crystal	symmetry	method	first-shell ⟨d⟩ at the W site [angstrom]
NbW$_{3}$O$_{8}$	Cm, #8	PBEsol	2.014
W$_{2}$NbCN$_{2}$	Pm, #6	PBEsol	2.081